Formula  Symmetry  Method  Remark  Calculated VBM–CBM gap [eV]  measured
Li4IrO5  I4/m  HSE06  -  1.89  -
Sc2O2Se  P63/mmc  HSE06  -  2.17  -
MgMnVO4  C2221  r2SCAN+U  -  1.26  -
Rh5PtZn6  Cmmm  r2SCAN  -  0.00  -
Ce2NiN2  I4/mmm  HSE06  -  0.00  -
15R-ZnS  -  HSE06  -  3.43  ZnS (zinc blende, F-43m): band gap 3.7 eV
BaMg3Pb2  C2/m  HSE06  -  0.00  -
Na2BiAsSe4  P2/m  HSE06  -  1.24  -
C28H28Cu2I2N6S2  P-1  r2SCAN+rVV10  -  1.46  -
V4SiC2S  P-6m2  r2SCAN  -  0.00  -
RbTlTe  Pnma  r2SCAN+rVV10  -  1.40  -
Ge64O  P-43m  HSE06  -  0.00  -
LiTl2PaSe4  P2/m  HSE06  -  1.43  -
LiCdZn2F8  C2/m  HSE06  -  0.00  -
GdPS  Pnma  HSE06  -  0.94  -
MnV2S4  C2/m  HSE06  -  1.15  -
Rb2SrThS4  P2/m  HSE06  -  3.20  -
Sr2LaY  P4mm  r2SCAN  -  0.00  -
orthorhombic CuSe  -  HSE06  -  0.00  -
RbLiCdCl4  P21/m  HSE06  -  5.00  -
La6N3S4Cl  Pnma  HSE06  -  2.06  -
TiSb2  I4/mcm  r2SCAN  -  0.00  -
Sr3NdTi4O12  Pm  r2SCAN+U  4f levels left out  0.00  -
CuMn2Se2S2  F-43m  HSE06  -  0.00  -
Ba2(PO4)I  P21/c  HSE06  -  5.48  -
SrPdF6  R-3  HSE06  -  4.53  -
Sr2Cu3Zn  Fmmm  r2SCAN  -  0.00  -
Pb3EuI8  R-3m  HSE06  -  2.20  -
SrGe2Br6  P21/c  HSE06  -  3.64  -
Ba2Pt2Au  Immm  r2SCAN  -  0.00  -
TlHgGaF6  P312  HSE06  -  3.89  -
Y2SiSe  C2/c  HSE06  -  0.00  -